Calculated properties

Compound  Space group  System  Functional  Remark  Electron affinity χ [eV]
monoclinic ordered GaTe0.5Se0.5  Cm  2D slab, 2 ML  r2SCAN+D3(BJ)  doubtful  3.84
orthorhombic MgSiN2  Pna21  (100) surface, 5.3 Å thick layer  GGA-PBE  -  2.56